PbMgF<sub>6</sub> [R-3, No. 148], In substituting for Pb, 1-in-4 replacement by AM05 (remark: doubtful: it includes the strain energy of another functional's geometry) => substitution energy 0.87 eV
CuCaO<sub>2</sub> [P4/mmm, No. 123], Cl substituting for O, 1-in-16 replacement by TM (remark: doubtful: it includes the strain energy of another functional's geometry) => substitution energy 2.03 eV
Zr2Ti2VN5 [R-3m], Sn substituting for Zr, 1 in 8 by OFR2 (remark: doubtful: it includes the strain energy of another functional's geometry) => substitution energy 6.30 eV
CdP2 [Pna21], Mg substituting for Cd, 1 in 8 by HSE06 => substitution energy -0.79 eV